Formula, System, Functional, Remark, Result
(110) face of bare tungsten, "ordered monolayer of the carboxylic acid C12H24O3 (R-COOH → RCOO* + ½ H2, R = 11-hydroxyundecyl), 4.72 molecules per nm², 1 per cell", optB88-vdW on rev-vdW-DF2 geometries, not checked against measurements, grafting energy per molecule from the vapour onto the ungrafted surface (favourable when negative) -3.61 eV
(111) face of bare gold, "ordered monolayer of the thiol C10H5F17S (R-SH → RS* + ½ H2, R = 1H,1H,2H,2H-perfluorodecyl), 2.29 molecules per nm², 1 per cell", rev-vdW-DF2, not checked against measurements; without the metal adatoms that real thiolates bind; without the herringbone reconstruction, "grafting energy per molecule from the vapour onto the ungrafted surface (favourable when negative) -1.28 eV; areal reaction energy ΔE/A (uncoated surface and gas as reference, ΔE < 0 favorable) -2.9 eV/nm²"